First-principles data

an O vacancy near the interface of amorphous HfO2 on amorphous In2O3, 2.0 Å into the amorphous HfO2 from interface 1 by TASK (remark: one site in one model; one charge is only metastable; includes a wider rearrangement of the stack; a lower structure may be missing; the same calculation in HSE06 missed its lab check) => transition level above valence band of amorphous In2O3 (+2/0) 2.88 eV